Computed values

With PBEsol, we obtain for In2CuSe3Br (#1) (+2% [100] uniaxial strain) a hole effective mass mh* harmonically averaged over directions of 0.577 m0.